Computed values

r2SCAN gives a Zn atom (bonded to 3 O; to 4 O without the defect; 1.99 Å from the defect) at an O vacancy (charge 0; the missing O was bonded to 1 In, 1 Ga and 2 Zn; nearest metals In at 1.9 Å, Zn at 2.0 Å, Zn at 2.2 Å, Ga at 2.3 Å and Zn at 3.6 Å) in low-density amorphous structure of InGaZnO<sub>4</sub> at 5.53 grams per cubic centimetre (remark: such values missed their lab check; a learned potential made the glass) a ⁶⁷Zn quadrupole coupling constant (C_Q) of 27.9 MHz and an EFG asymmetry parameter η of 0.24.